- zircon-type HfO4Si, substitutional Mo on the Si site: HSE06 (remark: a further charge may be stable) maximum stable charge state 2 e
- alpha-AlF3 in R-3c, substitutional W on the Al site: HSE06 (remark: the carriers may be the host's own; a charge may not be stable; a further charge may be stable) maximum stable charge state 3 e
- C in Fd-3m, vanadium (V, which isn't a vacancy) on C's site: DD-RSH-CAM (remark: this method missed its lab check) maximum stable charge state 1 e, lowest value of q among the stable charge states -1 e
- zincblende GaP in F-43m, interstitial Na atom: DD-RSH-CAM (remark: a lower state may be missing; this method missed its lab check) maximum stable charge state 1 e, lowest value of q among the stable charge states 0.00 e